DFT results

Within GGA-PBEsol, Au2Sb4Te3 [P-3m1, no. 164] is found to have a heat of formation of -0.1 eV/atom.
AgTaO3 [P-1] was studied in HSE, where its calculated band gap equals 3.4 eV.
Li3AgCr2O8 [P-4] (no spin) was studied in r²SCAN, where its heat of formation equals -1.9 eV/atom.
Within r2SCAN+rVV10, ZnAl2SiP4 [I-42m, no. 121] is found to have a magnetic moment of 0.0 μB per atom.
Within DD-r2SCANH with spin-orbit coupling, barium zinc fluoride [I41/a, no. 88] is found to have a bandgap difference (lowest direct − fundamental, DD-r2SCANH) of 0.00 eV.
plumbous iodide [C2/m, no. 12] was studied in r2SCAN, of the electrons alone, where its n_max − n_min equals 0.203 and its n equals 2.550. In the lab, PbI2 (P-3m1) shows a refractive index of 2.7.
disodium disulfide [P-6m2, no. 187] (temperature: 300) was studied in Boltzmann equation in PET-MAD (on a structure that the potential relaxed and DFT didn't), where its Λ50 at room temperature (phonon BTE, MLIP) equals 5.8 nm.
Within r2SCAN+rVV10, RaZn2As2 [I4/mmm] is found to have a magnetic moment of 0.0 μB per atom.
Within r2SCAN+rVV10, TlSrBiCl6 [Imm2] is found to have a heat of formation of -1.7 eV/atom.
ThPaPt2 [P21/c, no. 14] was studied in GGA-PBEsol, where its ρ_calc equals 15.63 g cm⁻³ and its electronic DOS g(EF) equals 1.31 per eV per atom.
Within r²SCAN, Mg2PbP2 [Pnma, no. 62] is found to have a magnetic moment of 0.0 μB per atom.
Within r2SCAN+rVV10, Cd2GeSe4 [I-42m] is found to have a cell volume per atom of 28 Å3/atom.
Pt3C2O2 [P-31m, no. 162] was studied in r2SCAN+rVV10, where its ħω_p (minimum over directions) equals 0.11 eV, its largest principal plasma frequency equals 6.23 eV, its rms Fermi velocity equals 7.94 10⁵ m/s, its resistivity scaling figure of merit ρ0 × λ equals 15.3 10⁻¹⁶ Ω m², its resistivity times electron mean free path along the axis where the product is smallest equals 10.2 10⁻¹⁶ Ω m² and its current spin polarization P (majority minus minority) equals 0.0 %.
Rb2TlAgF6 [Fm-3m] was studied in HSE, where its magnetic moment equals 0.0 μB per atom.
BeSi2CN2 [Cm] was studied in HSE, where its calculated smallest direct band-gap energy Eg,dir equals 3.11 eV.
NaYS2 [R-3m] (carriers: holes, per-atom: 0.1) was studied in r²SCAN, where its r2SCAN Tc for p-type doping of 0.1 holes per atom equals 0.0 K, its Tc (anisotropic, r2SCAN, 0.1 holes/atom) equals 0.0 K, its λ (r2SCAN, 0.1 holes/atom) equals 0.19 and its ω_log (r2SCAN, 0.1 holes/atom) equals 15.9 meV.
Zr2NH2 [P-3m1, no. 164] was studied in r2SCAN+rVV10, where its heat of formation equals -1.2 eV/atom.
Within r²SCAN, BiCuO3 [R3c, no. 161] is found to have a calculated band gap of 0.3 eV.
Bi2O2(C4O4) [C2/m] was studied in r²SCAN, where its clamped-ion dielectric permittivity ε(∞) equals 5.11.
half-Heusler MgPdSb was studied in r²SCAN, where its calculated band gap equals 0.0 eV.
TlSb [Fm-3m] was studied in GGA-PBEsol, where its heat of formation equals 0.2 eV/atom.
Within r2SCAN+rVV10, K2CuSbCl6 [Fm-3m, no. 225] is found to have a magnetic moment of 0.0 μB per atom.
Within the Bethe-Salpeter equation (on r2SCAN's bands, from G0W0's gap), B2P2O7F2 [C2] (gap: G0W0) is found to have a calculated E_opt (lowest bright exciton, QP gap from G0W0) of 9.80 eV.
Sr2BeSb2 [Ibam, no. 72] was studied in r2SCAN+rVV10, where its ρ_calc equals 4.78 g cm⁻³, its formation energy with respect to competing phases equals 3 meV per atom and its cohesive energy Ec equals 3.60 eV/atom.